According to r2SCAN+rVV10, orthorhombic barium metatitanate [Cmc2$_{1}$] has a crystallographic density D$_{x}$ of 5.89 g/cm^3, an energy relative to the most stable decomposition products of 10 meV atom⁻¹ and a cohesive energy E$_{c}$ of 6.62 eV atom⁻¹. Experiment gives BaTiO3 (tetragonal, P4mm) a density of 6.02 g/cm³ (calculated from crystal structure). At the rev-vdW-DF2 level, rhombohedral Bi$_{2}$PoTe$_{2}$ [R-3m] shows a crystallographic density D$_{x}$ of 8.23 g/cm^3, an energy relative to the most stable decomposition products of 22 meV atom⁻¹ and an electronic density of states at the Fermi level N(E$_{F}$) of 0.00 per eV per atom. According to r2SCAN, YCuSi [P-6m2] has a crystallographic density D$_{x}$ of 5.31 g/cm^3, an energy relative to the most stable decomposition products of 24 meV atom⁻¹ and an electronic density of states at the Fermi level N(E$_{F}$) of 0.50 per eV per atom. At the r2SCAN level, trigonal MgPd$_{2}$Sn$_{2}$ [P3m1] shows a crystallographic density D$_{x}$ of 8.01 g/cm^3, an energy relative to the most stable decomposition products of 11 meV atom⁻¹, a cohesive energy E$_{c}$ of 3.83 eV atom⁻¹ and an electronic density of states at the Fermi level N(E$_{F}$) of 0.36 per eV per atom.